DFT results

According to r2SCAN, hexagonal intermetallic Mg₄Al₃ (P6/mmm, #191) has a V/N of 19.9 Å3/atom.
According to r2SCAN, orthorhombic intermetallic TiNb₅Mo₆ (Immm, #71) has a V/N of 16.5 Å3/atom.
At the r2SCAN+U level, tetragonal Ni₂O(PO₄) (I4₁/amd, #141) shows a V/N of 10.4 Å3/atom.
According to r2SCAN, monoclinic ordered Sr₁.₅Ca₀.₅PuN₃ (C2/m, #12) has a V/N of 16.4 Å3/atom.
At the r2SCAN level, Mo4Mn (I4/m) shows a V/N of 15.3 Å3/atom.
According to r2SCAN, monoclinic intermetallic YMg₁₁Ag (C2/m, #12) has a V/N of 22.7 Å3/atom.
According to r2SCAN, orthorhombic intermetallic Y₄Pd₃Cu (Pmm2, #25) has a V/N of 22.2 Å3/atom.
According to r2SCAN, PtCu6 (R-3m) has a V/N of 12.1 Å3/atom.
According to r2SCAN+rVV10, monoclinic Rb₂CrNpSe₄ (rubidium chromium neptunium selenide) (P2/m, #10) has a V/N of 28.3 Å3/atom.
At the r2SCAN level, tetragonal intermetallic La₅IrIn (P4/mmm, #123) shows a V/N of 31.2 Å3/atom.
According to r2SCAN, tetragonal Al₂WO₆ (aluminum tungsten oxide) (P4₂/mnm, #136) has a V/N of 9.6 Å3/atom.
At the r2SCAN level, HfZrBiAs (P63mc) shows a V/N of 22.8 Å3/atom.
At the r2SCAN level, tetragonal NaCaHCl₂ (P4/nmm, #129) shows a V/N of 19.1 Å3/atom.
According to r2SCAN, orthorhombic intermetallic CaCu₂ZnAl (Imm2, #44) has a V/N of 17.4 Å3/atom.
According to r2SCAN, tetragonal LaYBC₂ (I4mm, #107) has a V/N of 15.9 Å3/atom.
According to r2SCAN, monoclinic intermetallic Hf₄Fe₂Al₅ (P2/m, #10) has a V/N of 17.5 Å3/atom.